First-principles data

| Formula | Symmetry | System | Functional | Remark | Computed band gap [eV] | expt. |
|---|---|---|---|---|---|---|
| monoclinic TiAg2Br6 | No. 5 | - | HSE | - | 1.9 | - |
| AgAl5Se8 | P-42m | - | HSE | - | 2.2 | - |
| orthorhombic ZnPtLa | No. 62 | - | r²SCAN | - | 0.0 | - |
| trigonal SnCsIO6 | No. 149 | - | r²SCAN+rVV10 | - | 3.1 | - |
| tetragonal KOH·2H2O | No. 105 | - | HSE | - | 6.3 | - |
| Bi2Ge2Te5 | P3m1 | - | r²SCAN | - | 0.4 | - |
| cubic CdBa2H6 | No. 225 | - | HSE | - | 2.5 | - |
| cubic WMgRa2O6 | No. 225 | - | HSE | - | 4.4 | - |
| monoclinic PrKSiSe4 | No. 4 | - | HSE | 4f levels left out | 3.0 | - |
| cristobalite-like germanium diselenide | No. 122 | - | GW (G₀W₀@r²SCAN) | - | 2.8 | GeSe2 (amorphous): optical gap = 2.2 eV (optical absorption) |
| trigonal lithium niobate | - | - | DD-r²SCANH with spin-orbit coupling | - | 5.7 | band gap = 4.0 eV (trigonal) |
| cubic Na6PS5I | No. 216 | - | HSE | - | 3.3 | - |
| rhombohedral SnNiF6 | No. 148 | - | r²SCAN+U | - | 4.5 | - |
| tetragonal K3VO4 (potassium orthovanadate) | No. 121 | spin polarisation off | GGA-PBE | - | 3.8 | - |
| cubic MgRa2Cl6 | No. 225 | - | r²SCAN0 | - | 7.0 | - |
| orthorhombic ReVB3 | No. 63 | - | GGA-PBE | - | 0.0 | - |